Calculated properties

bilayer of GaSe-type GaInS2 (S-In-Ga-S from the bottom) on ZrS2 in AbC BccB stacking, sites lettered from the bottom, anions in capitals, strained to a common lattice; rev-vdW-DF2 (remark: not checked against measurements); energy relative to AbC AbbA stacking: 14.21 meV per unit cell; interlayer spacing between the facing atomic planes: 3.042 Å; electrostatic potential step (vacuum above minus below): 365.9 mV; interlayer shear mode of rigid layers: 13.5 cm-1; interlayer breathing mode of rigid layers: 33.7 cm-1